Crystal & Case & Theory & Remark & Result \\
\hline
dissociation of adsorbed HCHO into adsorbed HCO and H on Cl-precovered Ir(111) (7.8 Cl atoms per nm²) & lateral cell area: 1.03 nm² & r2SCAN+rVV10//rev-vdW-DF2 & the same calculation in rev-vdW-DF2 missed its lab check on clean surfaces' barriers; the layer rearranges into a higher form than its reference, and a lower one may exist; the search may have missed a lower arrangement of the layer; any barrier to entering the layer is left out & apparent activation energy relative to the gas-phase reactant -0.17 eV \\
dissociation of adsorbed MoF$_5$ into adsorbed MoF$_4$ and F on Si-precovered Mo(110) (10.7 Si atoms per nm²) & lateral cell area: 1.12 nm² & RPBE//rev-vdW-DF2 & the top lies below the separated reactants or products & apparent activation energy relative to the gas-phase reactant -1.69 eV; difference in gas-referenced transition-state energy between the covered and clean surfaces (covered − clean) 0.80 eV \\
reaction Ru(tmm)(CO)3* → Ru(CH2C(CH)CH2)(CO)3* + H* on Ru(10-15) precovered with 8.9 O per nm² & 1.69 nm² cell, tmm: trimethylenemethane & rev-vdW-DF2 & this method missed its lab check on clean surfaces' barriers; the layer has a lower arrangement that the search missed; the layer rearranges into a higher form than its reference, and a lower one may exist; the search may have missed a lower arrangement of the layer; the barrier may be too low, as DFT didn't follow the whole path & apparent activation energy relative to the gas-phase reactant -1.61 eV; difference in gas-referenced transition-state energy between the covered and clean surfaces (covered − clean) 2.45 eV \\
the reaction Al(CH3)2Cl* → Al(CH3)2* + Cl* on Al/Sc-terminated Al3Sc(111) precovered with 2.5 Me-amd per nm² & 2.03 nm² cell, Me-amd: N,N'-dimethylacetamidinate & RPBE//rev-vdW-DF2 & - & apparent activation energy relative to the gas-phase reactant 1.27 eV \\
the reaction SiCl4* → SiCl3* + Cl* on Si-terminated NbSi2(10-12) precovered with 5.2 I per nm² & 1.53 nm² cell & RPBE//rev-vdW-DF2 & the surface itself rearranges & apparent activation energy relative to the gas-phase reactant 2.35 eV; difference in gas-referenced transition-state energy between the covered and clean surfaces (covered − clean) 1.37 eV \\
reaction Rh(MeCp)(chd)* → Rh(cyclo[CH2CHCHCHCHCH])(MeCp)* + H* on Rh(111) precovered with 7.6 CO per nm² & 1.57 nm² cell, chd: 1,3-cyclohexadiene & r2SCAN+rVV10//rev-vdW-DF2 & the same calculation in rev-vdW-DF2 missed its lab check on clean surfaces' barriers; the barrier may be too high, as the path starts above the reactants' lowest state; any barrier to entering the layer is left out; the slab's lower magnetic state isn't used & apparent activation energy relative to the gas-phase reactant -1.63 eV \\
the reaction Al(N(CH3)2)3* → Al(N(CH3)2)2* + N(CH3)2* on Al/Ni-terminated NiAl(110) precovered with 2.4 Me-amd per nm² & 1.64 nm² cell, Me-amd: N,N'-dimethylacetamidinate & optB88-vdW//rev-vdW-DF2 & the same calculation in rev-vdW-DF2 missed its lab check on clean surfaces' barriers; the saddle has no imaginary mode on a rigid slab; any barrier to entering the layer is left out & apparent activation energy relative to the gas-phase reactant -0.52 eV \\
the reaction Al(C2H5)3* → Al(C2H5)2* + C2H5* on Al-terminated RuAl(100) precovered with 2.5 acac per nm² & 1.61 nm² cell, acac: acetylacetonate & RPBE//rev-vdW-DF2 & - & apparent activation energy relative to the gas-phase reactant 2.68 eV \\
the reaction Ni(iPr-dad)2* → Ni(iPr-dad)* + iPr-dad* on Ni/Si-terminated NiSi(111) precovered with 0.6 iPr-dad per nm² & 1.54 nm² cell, iPr-dad: 1,4-diisopropyl-1,4-diazabutadiene & rev-vdW-DF2 & this method missed its lab check on clean surfaces' barriers; the layer rearranges into a higher form than its reference, and a lower one may exist; any barrier to entering the layer is left out; DFT didn't follow the whole path & apparent activation energy relative to the gas-phase reactant -0.61 eV \\
AlH(CH$_3$)$_2$* → Al(CH$_3$)$_2$* + H* on Al-terminated θ-CuAl$_2$(001) with 9.6 Cl/nm² preadsorbed & lateral cell area: 1.46 nm² & rev-vdW-DF2 & this method missed its lab check on clean surfaces' barriers; the layer has a lower arrangement that the search missed; the surface itself rearranges; the layer rearranges into a higher form than its reference, and a lower one may exist; may include a further rebuilding of the surface; any barrier to entering the layer is left out & apparent activation energy relative to the gas-phase reactant -0.95 eV \\
SiH$_2$Cl$_2$* dissociation into SiH$_2$Cl* and Cl* on Si-terminated TaSi$_2$(10$\bar{1}$2) with 15.7 preadsorbed F atoms per nm² & lateral cell area: 1.53 nm² & optB88-vdW//rev-vdW-DF2 & the same calculation in rev-vdW-DF2 missed its lab check on clean surfaces' barriers; the layer has a lower arrangement that the search missed; the surface itself rearranges; counts from the reactant's rearranged layer; the top may be too high, as its layer is in a higher form than the reactant's; the search may have missed a lower arrangement of the layer; may include a further rebuilding of the surface & apparent activation energy relative to the gas-phase reactant 2.63 eV \\
splitting of surface-bound SiH$_2$Cl$_2$ into surface-bound SiH$_2$Cl and one chlorine adatom on the Si termination of C54-TiSi$_2$(111) precovered with CH$_3$CH(CH$_3$)O at an areal density of 4.4 nm⁻² & lateral cell area: 1.36 nm² & optB88-vdW//rev-vdW-DF2 & the same calculation in rev-vdW-DF2 missed its lab check on clean surfaces' barriers; the layer has a lower arrangement that the search missed; the surface itself rearranges; counts from the reactant's rearranged layer; the top may be too high, as its layer is in a higher form than the reactant's; the search may have missed a lower arrangement of the layer; getting through the layer probably has a higher barrier & apparent activation energy relative to the gas-phase reactant 0.97 eV \\